When Ba2LaFeO6 (Fm-3m) is calculated with r2SCAN+U and HSE06, the wavenumber ν̃ of the most intense IR line is 496 cm⁻¹, the intensity of the strongest IR band is 7145 km/mol, the total infrared intensity is 12973 km/mol and the maximum polar-mode LO frequency ωLO is 663 cm⁻¹.